Ag2CdSiSe3S (Cm); r²SCAN+rVV10; theoretical density: 5.33 g/cc; energy above the convex hull of competing phases: 43 meV per atom; cohesive energy (E_coh): 3.40 eV per atom
Cd3BeS4 (I-42m); r²SCAN+rVV10; theoretical density: 4.52 g/cc; energy above the convex hull of competing phases: 27 meV per atom; cohesive energy (E_coh): 3.39 eV per atom
gamma-MoNi3; DFT (PBEsol); theoretical density: 9.88 g/cc; energy above the convex hull of competing phases: -16 meV per atom; N(EF): 0.80 per eV per atom
enargite-type Cu3PSe4; DFT (r2SCAN); theoretical density: 5.47 g/cc; energy above the convex hull of competing phases: -18 meV per atom; cohesive energy (E_coh): 3.35 eV per atom
RbSeO2F (Pnma); DFT (r2SCAN); theoretical density: 3.79 g/cc; energy above the convex hull of competing phases: -31 meV per atom; cohesive energy (E_coh): 3.62 eV per atom
ScFe4Si2 (Pnnm), spin-unpolarized; DFT (r2SCAN); theoretical density: 6.30 g/cc; cohesive energy (E_coh): 4.71 eV per atom; N(EF): 1.45 per eV per atom
Ba3Ga3N5 (C2/c); r²SCAN+rVV10; theoretical density: 6.07 g/cc; energy above the convex hull of competing phases: 12 meV per atom; cohesive energy (E_coh): 4.38 eV per atom; vs measured: density = 6.004 g/cm³ (monoclinic, calculated from X-ray cell)
GeV3O9 (Cc); r²SCAN+U; theoretical density: 3.24 g/cc; energy above the convex hull of competing phases: 56 meV per atom
Sc7Au2Te2 (Imm2); DFT (r2SCAN); theoretical density: 6.31 g/cc; energy above the convex hull of competing phases: 27 meV per atom; cohesive energy (E_coh): 4.46 eV per atom; N(EF): 0.79 per eV per atom
defect chalcopyrite CdIn2Se4; r²SCAN+rVV10; theoretical density: 5.46 g/cc; energy above the convex hull of competing phases: -25 meV per atom; cohesive energy (E_coh): 3.20 eV per atom; vs measured: density = 5.54 g/cm³ (β)
orthorhombic InS; r²SCAN+rVV10; theoretical density: 5.15 g/cc; energy above the convex hull of competing phases: -35 meV per atom; cohesive energy (E_coh): 3.57 eV per atom; vs measured: density = 5.2 g/cm³ (orthorhombic, 298 K)
Hg2SeS (P3m1); r²SCAN+rVV10; theoretical density: 7.79 g/cc; energy above the convex hull of competing phases: 43 meV per atom; cohesive energy (E_coh): 2.02 eV per atom; N(EF): 0.01 per eV per atom
Pt; DFT (PBEsol); theoretical density: 21.54 g/cc; energy above the convex hull of competing phases: 0 meV per atom; N(EF): 1.94 per eV per atom; vs measured: density = 21.44 g/cm³ (polycrystal, tube)
MgCrB4 (Pbam), spin-unpolarized; DFT (r2SCAN); theoretical density: 3.81 g/cc; cohesive energy (E_coh): 5.22 eV per atom; N(EF): 0.282 per eV per atom
AcNi2Si2 (C2/c); DFT (r2SCAN); theoretical density: 7.64 g/cc; energy above the convex hull of competing phases: -12 meV per atom; cohesive energy (E_coh): 5.15 eV per atom; N(EF): 0.47 per eV per atom
CeVO4Cl (C2/m); r²SCAN+U; theoretical density: 4.15 g/cc; energy above the convex hull of competing phases: -30 meV per atom
Ca2Ti3O8 (C2/m); r²SCAN+rVV10; theoretical density: 3.69 g/cc; energy above the convex hull of competing phases: 19 meV per atom; cohesive energy (E_coh): 6.69 eV per atom
CaC2O2N2 (R3c); r²SCAN+rVV10; theoretical density: 2.73 g/cc; energy above the convex hull of competing phases: -5 meV per atom; cohesive energy (E_coh): 6.10 eV per atom
Li2Ni3Zn4 (P-3m1); DFT (r2SCAN); theoretical density: 6.89 g/cc; energy above the convex hull of competing phases: 18 meV per atom; cohesive energy (E_coh): 2.76 eV per atom; N(EF): 0.44 per eV per atom
MgZnSi2P4 (I-4); DFT (r2SCAN); theoretical density: 2.82 g/cc; energy above the convex hull of competing phases: 16 meV per atom; cohesive energy (E_coh): 3.71 eV per atom
DyTaO4 (P-1); DFT (r2SCAN); theoretical density: 9.10 g/cc; energy above the convex hull of competing phases: 19 meV per atom
HfRuGa (P-62m); DFT (r2SCAN); theoretical density: 11.73 g/cc; energy above the convex hull of competing phases: 63 meV per atom; cohesive energy (E_coh): 5.80 eV per atom; N(EF): 0.68 per eV per atom
SrLuCuS3 (Cmcm); r²SCAN+rVV10; theoretical density: 5.65 g/cc; energy above the convex hull of competing phases: -51 meV per atom; cohesive energy (E_coh): 5.26 eV per atom
Li2Cu5Si4O14 (P-1); r²SCAN+U; theoretical density: 4.11 g/cc; energy above the convex hull of competing phases: 22 meV per atom